At the r2SCAN level, a Sn atom occupying a Zn lattice site in ZnSe (N↑ − N↓ equivalent to 0 μB at q = +2 and 1 μB at q = +1) (remark: this method missed its lab check) shows a (2+/+) double donor level above the valence band of 0.78 eV and a (2+/+) double donor level below the conduction band of 1.10 eV. According to r2SCAN+rVV10, the ligand transfer F* + Ga(NMe2)3 → NMe2* + GaF(NMe2)2, which hands NMe2 to a top Li atom (originally bonded to 5 F) on LiF(100) (surface area of 1.18 nm² per cell) (remark: the product has a lower form) has a length of the newly formed N-Li bond in the product of 2.01 angstrom. According to transition-state theory with Eckart tunneling on ωB97M-V//ωB97X-D3(BJ), the gas-phase protolysis Si(CH3)3(N(CH3)2) + CH3CH2OH → Si(CH3)2(N(CH3)2)(OCH2CH3) + CH4 (remark: this method missed its lab check on rates) has a log10 rate constant (cm3 molecule-1 s-1, 100 °C, high-P limit) of -40.1, a log10 rate constant (cm3 molecule-1 s-1, 200 °C, high-P limit) of -35.0, a log10 rate constant (cm3 molecule-1 s-1, 300 °C, high-P limit) of -31.6 and a log10 rate constant (cm3 molecule-1 s-1, 400 °C, high-P limit) of -29.2. According to HSE06, Bi_Mo in free-standing monolayer 2H-MoTe2 (remark: a charge is only barely stable) has a most positive stable charge state of 1 e and a most negative thermodynamically stable charge of -2 e. According to r2SCAN on r2SCAN+rVV10 geometries, a C atom (bonded to O and Ru, and to Cu of the surface; one of 2 alike) of intact adsorbed tricarbonyl(1,3-cyclohexadiene)ruthenium on bare Cu(111) (coverage 1.14 per nm²) (remark: partly dissociated, with a bond stretched by over 18%; at best metastable, as a reacted form is lower) has a q_Bader(C) with the core hole (hole charge included) of 0.16 e, a number of electrons gained by the adsorbate on core-hole formation from Bader analysis, which overestimates the charge transfer of 0.96 and a CLS_max − CLS_min for C 1s over like atoms (initial state) of 0.06 eV. At the r2SCAN with HSE06 band edges level, a Fe atom occupying a Si lattice site in zircon-type ZrSiO4 (remark: less sure for a partly filled d or f shell; the host's gap may be too narrow; this method missed its lab check) shows a (2+/+) double donor level above the valence band of 0.69 eV, a (2+/+) double donor level below the conduction band of 5.76 eV, a (+/0) donor level above the valence band of 1.66 eV, a (+/0) donor level below the conduction band of 4.79 eV, a (0/-) acceptor level above the valence band of 2.37 eV and a (0/-) acceptor level below the conduction band of 4.08 eV. At the HSE06 level, a Li atom occupying an Al lattice site in AlN (charge 0, spin 1, about Cs symmetry, nucleus: N with 4 Al at 1.89 Å, 2.9 Å from the atom with the most spin, mean of 5 alike) shows an isotropic hyperfine parameter A_iso of ¹⁴N of 1.54 MHz, a ¹⁴N anisotropic hyperfine constant b (A∥ = a + 2b) of 1.29 MHz, an e²Qq/h (¹⁴N) of 0.22 MHz, an EFG asymmetry (Vxx − Vyy)/Vzz of 0.35, a net unpaired spin inside the atomic Voronoi polyhedron of 0.044 electrons and a local s-channel spin population (PAW-sphere projection) of 0.002 electrons. According to r2SCAN on HSE06 geometries, a Cd atom occupying a Ga lattice site paired with interstitial H in GaP (charge -1, spin 1/2, about C3v symmetry, nucleus: H with 1 P at 1.51 Å, part of the defect and with the most spin) (remark: this charge is never the stable one) has a ¹H isotropic hyperfine coupling constant of 321 MHz, a T(¹H) (A∥ = A_iso + 2T) of 1.10 MHz and a net unpaired spin inside the atomic Voronoi polyhedron of 0.172 electrons. According to DD-PBE0 on r2SCAN geometries, molybdenum interstitial in amorphous Y2O3 (in the 0 charge state, mean over the most stable site of each cell) (remark: not checked against measurements; a learned potential made the glass; charge or spin leaves the guest in some cells; the glass settled further in some cells) has a solution energy relative to a free Mo atom of -1.49 eV. At the r2SCAN level, O-deficient site (V_O) with 2 H added, close to the monoclinic HfO2(001)/a-SiO2 interface (d = 2.5 Å from interface 1 into m-HfO2) (remark: one site in one model; not checked against measurements) shows a binding energy (positive if bound) relative to 2 free H atoms (Fermi level at the CBM of monoclinic HfO2) of 5.73 eV. According to DD-RSH-CAM, Ru on Zr's site in Pb2ZrTiO6 (R3m) has a d_min(Ru–O), q = 0 of 1.86 angstrom, a distance of the Ru atom from the lattice site, charge 0 of 0.20 angstrom, a d_min(Ru–O), q = -1 of 1.98 angstrom, a distance of the Ru atom from the lattice site, charge -1 of 0.19 angstrom, a d_min(Ru–O), q = -2 of 2.11 angstrom and a distance of the Ru atom from the lattice site, charge -2 of 0.23 angstrom. At the r2SCAN+rVV10 level, the reaction O-H* + Co(iPr-amd)2 → O-Co(iPr-amd)* + HiPr-amd (first ligand exchange; iPr-amd = N,N'-diisopropylacetamidinato) on hydroxyl-covered α-Al2O3(0001) surface bearing 15.3 bridging OH groups nm⁻² (A = 1.37 nm² per surface cell) (remark: not checked against measurements) shows a reaction energy ΔE, separated reactants → separated products of -0.07 eV, an energy of reaction from isolated reactants to isolated products, at the best site identified of -0.61 eV, a reaction energy from separated reactants to adsorbed products, before desorption of -1.15 eV and a desorption energy of the gaseous product of 1.08 eV.